Calculated properties

(11-20)-oriented Al3Cu3Ag surface (#160), 6.9 Å thick film by GGA-PBEsol -> density of states within about 0.2 eV of the Fermi level 0.387 states/eV per atom
Fe7Si (I4/mmm) by HSE -> density of states within about 0.2 eV of the Fermi level 0.295 states/eV per atom, spin polarisation near the Fermi level -19.85 %, largest spin moment on one atom 2.854 μB
(1 1 0)-oriented RhLaGe surface (#109), 7.6 Å thick film by rev-vdW-DF2 -> density of states within about 0.2 eV of the Fermi level 0.652 states/eV per atom
Mg2Sn5 (P4/mbm), (100) surface, 10.4 Å film by r²SCAN (remark: doubtful) -> density of states within about 0.2 eV of the Fermi level 0.423 states/eV per atom
SrScHfPt2, (100) film, about 9 Å thick by r²SCAN -> density of states within about 0.2 eV of the Fermi level 1.047 states/eV per atom
SrCa2Al, (110) film, about 8 Å thick (on the ordered crystal's own axes), with Y for the outermost Ca by rMS-RPBEl -> density of states within about 0.2 eV of the Fermi level 1.054 states/eV per atom
(11-20)-oriented MoV6 surface (#148), 16.7 Å thick film by SCAN+rVV10 -> density of states within about 0.2 eV of the Fermi level 1.422 states/eV per atom
AgPd5 (#65) by rev-vdW-DF2 -> density of states within about 0.2 eV of the Fermi level 1.471 states/eV per atom
(10-10)-oriented PdCo5 surface (#164), 6.6 Å thick film by LDA -> density of states within about 0.2 eV of the Fermi level 1.270 states/eV per atom, spin polarisation near the Fermi level -74.50 %, largest spin moment on one atom 1.946 μB
(0 0 1)-oriented MoTiSi surface (#62), 4.0 Å thick film by r²SCAN -> density of states within about 0.2 eV of the Fermi level 0.818 states/eV per atom
CuTa (#129) by WC -> density of states within about 0.2 eV of the Fermi level 0.767 states/eV per atom, mean Fermi velocity 4.501 10⁵ m/s
(0 0 1)-oriented TiZrSi surface (#139), 14.7 Å thick film by LDA -> density of states within about 0.2 eV of the Fermi level 1.174 states/eV per atom